First-principles data

With r²SCAN, we obtain for YNi2Si2 (I4/mmm) (remark: without LO-TO splitting) a highest optical phonon frequency at Γ of 387 cm-1.